First-principles data

compound & symmetry & system & functional & remark & result \\
\hline
half-Heusler FeTeTi(111) surface & - & no spin & r2SCAN+rVV10 & may be polar & E$_{surf}$ 1.9 J m-2 \\
AuInSn$_{2}$Te$_{8}$Zn$_{2}$ & P$\bar{4}$ & temperature: 300 & Boltzmann equation in r2SCAN & - & Tr(κ$_{L}$)/3 at 300 K from DFT (r2SCAN) and the Boltzmann transport equation 0.83 W/m-K; 300 K lattice thermal conductivity (LTC) in the lowest-κ direction from r2SCAN Boltzmann transport calculations 0.73 W/m-K; κ$_{L}$,max/κ$_{L}$,min at 300 K (r2SCAN, BTE) 1.21; mean relative spectral width of the phonon modes at 300 K from Boltzmann transport theory at the r²SCAN level 2.44 %; relative coherence contribution to the lattice thermal conductivity at 300 K (BTE, r2SCAN) 9.35 % \\